According to LAK on r2SCAN geometries, a Ga atom (bonded to 4 O; 2.82 Å from the defect) at an O vacancy holding one H (charge -1; as H on metal; the missing O was bonded to 1 In, 1 Ga and 2 Zn; nearest metals Ga at 1.7 Å, Zn at 2.0 Å, Zn at 2.4 Å, In at 3.1 Å and Ga at 3.2 Å) in amorphous InGaZnO4 (remark: such values missed their lab check; a learned potential made the glass; it may ionize in a larger cell; metals trap two of the electrons, and in HSE06 such forms are almost never as stable as charge +1) has a quadrupole interaction constant C_Q of the ⁷¹Ga nucleus of -16.8 MHz.